Calculated properties

Sc3SeS2 [P-3m1, trigonal] by r2SCAN => formation enthalpy -2.01 eV atom⁻¹
half-Heusler LiMgP [F-43m, cubic] by r2SCAN+rVV10 => formation enthalpy -0.89 eV atom⁻¹
HfIrAs [Pnma] by r2SCAN+rVV10 => formation enthalpy -0.91 eV atom⁻¹
IrPSe [P213, cubic] by HSE06 => formation enthalpy -0.84 eV atom⁻¹
Cr4AlB4 [Immm, orthorhombic] by r2SCAN => formation enthalpy -0.42 eV atom⁻¹
RhSbSe [Pmn21, orthorhombic] by r2SCAN => formation enthalpy -0.62 eV atom⁻¹
GaAl3As4 [P-4m2] by r2SCAN => formation enthalpy -0.58 eV atom⁻¹
(NH4)2PbBiTe2F3 [R3m, rhombohedral] by optB86b-vdW => formation enthalpy -0.88 eV atom⁻¹
lithium monoboride (LiB) [R-3m, rhombohedral] by r2SCAN+D4 => formation enthalpy -0.19 eV atom⁻¹
Mn2Sn [P31m] by r2SCAN => formation enthalpy 0.03 eV atom⁻¹
AlIr2V3O12 [Imm2] by r2SCAN+U => formation enthalpy -2.04 eV atom⁻¹
Pt2SiS2 [Pbcn, orthorhombic] by r2SCAN => formation enthalpy -0.47 eV atom⁻¹
CaCo5O10 [P-1] by r2SCAN+U => formation enthalpy -1.33 eV atom⁻¹
Ba2LaAgTi4O12 [Amm2] by r2SCANh => formation enthalpy -3.22 eV atom⁻¹
HgCdSn2P4 [I-4, tetragonal] by r2SCAN+rVV10 => formation enthalpy -0.08 eV atom⁻¹
CaCo2B2 [I4/mmm, tetragonal] by r2SCAN => formation enthalpy -0.35 eV atom⁻¹
RbKAuSb [Pmmn] by r2SCAN+rVV10 => formation enthalpy -0.57 eV atom⁻¹
Sc2IrO6 [P42/mnm, tetragonal] by r2SCAN => formation enthalpy -2.42 eV atom⁻¹
titanium(II) oxide (TiO) [P-6m2, hexagonal] by r2SCAN+U => formation enthalpy -2.52 eV atom⁻¹; vs expt.: TiO (cubic, Fm-3m): formation enthalpy = -519.7 kJ/mol (298 K)
ZnMoN2 [P63mc, hexagonal] by r2SCAN+rVV10 => formation enthalpy -0.49 eV atom⁻¹
Pa3Tc2PdSn3 [P-62m, hexagonal] by r2SCAN => formation enthalpy -0.45 eV atom⁻¹
Pd6Ag5Zn [P4/mmm, tetragonal] by r2SCAN => formation enthalpy -0.16 eV atom⁻¹
Ti2Ta8O [C2/m, monoclinic] by r2SCAN => formation enthalpy -0.50 eV atom⁻¹
Ge3As2Te6 [Cm, monoclinic] by rev-vdW-DF2 => formation enthalpy -0.06 eV atom⁻¹
KAl3SnP4 [P63mc, hexagonal] by r2SCAN+rVV10 => formation enthalpy -0.61 eV atom⁻¹
CsLiGa2S2Cl4 [C2/c, monoclinic] by HSE06 => formation enthalpy -1.43 eV atom⁻¹
YbBe8As2P4 [Immm] by r2SCAN => formation enthalpy -0.43 eV atom⁻¹
Lu2Cu6In3GaO12 [P-31m] by r2SCAN+U => formation enthalpy -1.84 eV atom⁻¹
ZnSi3P2 [I-4m2, tetragonal] by HSE06 => formation enthalpy -0.20 eV atom⁻¹
KNaGa2BiSb7 [Pmn21] by r2SCAN+rVV10 => formation enthalpy -0.24 eV atom⁻¹
Ti3C2Cl [P-3m1, trigonal] by PBEsol => formation enthalpy -1.04 eV atom⁻¹
Sr2ReC2 [Pnma, orthorhombic] by PBEsol => formation enthalpy 0.10 eV atom⁻¹